First-principles data

Pt4S2Se3Te3 in P1, neutral Te-on-Pt antisite (next to 2 S and 4 Te), 24-site supercell, all Δμ = 0 relative to the elemental phases by vdW-DF3-opt2 (remark: doubtful: it includes the strain energy of another functional's geometry) → E_form 1.56 eV
CsAgSe4 in P212121, neutral Se vacancy defect (next to 1 Ag and 1 Se), 24-site supercell, all Δμ = 0 relative to the elemental phases by MACE-MPA-0 (machine-learned potential) → E_form 0.36 eV
Hf5ZrC3N3 in P3m1, neutral C-on-N antisite (site 2 of 3), 36-site supercell, all Δμ = 0 relative to the elemental phases by r2SCAN+SOC (remark: doubtful: it includes the strain energy of another functional's geometry) → E_form 1.25 eV
In5Ga3Te8 in I4/mmm, neutral Te vacancy defect (next to 1 Ga and 5 In), 32-site supercell, all Δμ = 0 relative to the elemental phases by HSE06 (remark: doubtful: it includes the strain energy of another functional's geometry) → E_form 1.65 eV
HfRh2Zn in Fm-3m, neutral Rh-on-Hf antisite, 32-atom cell, from the pure elements by GAM (remark: doubtful: it includes the strain energy of another functional's geometry) → E_form 2.36 eV
Sr2Zn4Ga3Ge in C222, neutral Zn-on-Ga antisite (5-fold site), 30-atom cell, from the pure elements by r2SCAN+SOC (remark: doubtful: it includes the strain energy of another functional's geometry) → E_form 0.50 eV
CuGeF6 in P-1, neutral F vacancy (site 2 of 3), 32-atom cell, from the pure elements by SevenNet-l3i5 (machine-learned potential) → E_form 2.81 eV
MgCd2Te3 in Cm, neutral Te vacancy defect (site 5 of 6), 36-site supercell, all Δμ = 0 relative to the elemental phases by PBEsol → E_form 2.74 eV
InAlPSb in Cm, neutral Al vacancy defect (site 3 of 4), 32-site supercell, all Δμ = 0 relative to the elemental phases by MACE-MPA-0+D3(BJ) (machine-learned potential) → E_form 1.80 eV
PbGe2Br6 in R-3m, neutral Ge-on-Pb antisite, 36-atom cell, from the pure elements by r2SCAN+rVV10+SOC (remark: doubtful: it includes the strain energy of another functional's geometry) → E_form 0.95 eV
YInSe3 in P3m1, neutral H in an interstitial position, 35-site supercell, all Δμ = 0 relative to the elemental phases by r2SCAN+D3(BJ) (remark: doubtful) → E_form 1.06 eV
SnGe3C2 in P3m1, neutral Ge vacancy defect (site 1 of 3), 24-site supercell, all Δμ = 0 relative to the elemental phases by HSE06 (remark: doubtful: it includes the strain energy of another functional's geometry) → E_form 0.90 eV
IrCoPbO6 in P312, neutral O vacancy defect, 27-site supercell, all Δμ = 0 relative to the elemental phases by LDA (remark: doubtful: it includes the strain energy of another functional's geometry) → E_form 3.15 eV
Y3Pd8Cu in Cm, neutral Pd vacancy defect (site 2 of 4), 36-site supercell, all Δμ = 0 relative to the elemental phases by r²SCAN → E_form 1.62 eV
SrAsH in R3m, neutral H self-interstitial, 36-site supercell, all Δμ = 0 relative to the elemental phases by r2SCAN+SOC (remark: doubtful: it includes the strain energy of another functional's geometry) → E_form 1.34 eV
Ta5WAl2C4 in P-3m1, neutral Ta-on-Al antisite, 48-atom cell, from the pure elements by PET-OMAD-S (machine-learned potential) → E_form 0.90 eV
CdZn3S3Te in Cm, neutral Zn vacancy defect (site 1 of 3), 32-site supercell, all Δμ = 0 relative to the elemental phases by PBEsol (remark: doubtful) → E_form 2.39 eV
Sn3Pt2S8Se2 in P3m1, neutral S vacancy defect (site 3 of 8), 60-site supercell, all Δμ = 0 relative to the elemental phases by r2SCAN+rVV10 (remark: doubtful: it includes the strain energy of another functional's geometry) → E_form 2.14 eV
PtNiAl2 in I-4m2, neutral Ni vacancy, 36-atom cell, from the pure elements by PBEsol → E_form 1.33 eV
TaTiMo2Al12 in I4/mmm, neutral Mo vacancy defect, 32-site supercell, all Δμ = 0 relative to the elemental phases by PBEsol → E_form 1.51 eV
Sn3PtS4Se4 in P1, neutral Se vacancy (site 1 of 4), 24-atom cell, from the pure elements by r2SCAN+D3(BJ) → E_form 1.68 eV
Cs2ZrO3 in Cmcm, neutral H in an interstitial position, 36-site supercell, all Δμ = 0 relative to the elemental phases by MACE-MPA-0 (machine-learned potential) → E_form 0.71 eV
Y4Ir7Ge6 in Im-3m, neutral Ge-on-Ir antisite (4-fold site), 34-site supercell, all Δμ = 0 relative to the elemental phases by PET-OMat-S (machine-learned potential) → E_form 1.07 eV
NiSbAs in Pmn21, neutral Sb-on-Ni antisite, 24-site supercell, all Δμ = 0 relative to the elemental phases by r²SCAN → E_form 2.33 eV